Calculated properties

| compound | theory | remark | calculated Eg (insulator) [eV] |
|---|---|---|---|
| 4H-SiC with a Ti0.8Mg0.2O1.8 overlayer | dielectric-dependent PBE0 | a learned potential made the glass | 4.950 |